Task: estimate the HSE06 on r2SCAN geometries result for an O atom (of a hydroxyl; neighbours In at 2.20 Å (which has 4 O), In at 2.25 Å (5 O), In at 2.34 Å (6 O); H at 0.972 Å; 0.97 Å from the defect) at interstitial H (charge +1; as a hydroxyl; nearest metals In at 2.5 Å, In at 2.6 Å, In at 2.7 Å, Zn at 2.9 Å and Ga at 3.2 Å) in underdense amorphous InGaZnO4 of density 4.75 g/cm³ (remark: such values missed their lab check; a learned potential made the glass).
Answer: nuclear quadrupole coupling constant C_Q of ¹⁷O -6.14 MHz and ηQ 0.54